HSE06 predicts that a Mg substitutional on Ga neighboring a Cd substitutional on Ga (Mg<sub>Ga</sub>–Cd<sub>Ga</sub>) in 3C-GaP (charge -1, spin 1/2, about Cs symmetry, nucleus: Ga with 4 P at 2.30 to 2.37 Å, 2.3 Å from the atom with the most spin, mean of 2 alike) (remark: the isotropic part lacks core polarization) has a smallest-magnitude principal value of the ⁶⁹Ga hyperfine tensor of -44.8 MHz, a ⁶⁹Ga A-tensor eigenvalue of intermediate magnitude of -45.2 MHz and a ⁶⁹Ga principal hyperfine coupling constant (largest in magnitude) of -48.7 MHz.
HSE06 gives a F interstitial neighboring a Mn substitutional on Ga (F<sub>i</sub>–Mn<sub>Ga</sub>) in hexagonal GaN (charge +1, spin 1, about Cs symmetry, nucleus: Ga with 4 N at 1.92 to 1.97 Å, 3.22 Å from the atom with the most spin, mean of 2 alike) (remark: may be spin-contaminated; the isotropic part lacks core polarization) a smallest-magnitude principal value of the ⁶⁹Ga hyperfine tensor of 35.0 MHz, a ⁶⁹Ga A-tensor eigenvalue of intermediate magnitude of 35.3 MHz and a ⁶⁹Ga principal hyperfine coupling constant (largest in magnitude) of 37.0 MHz.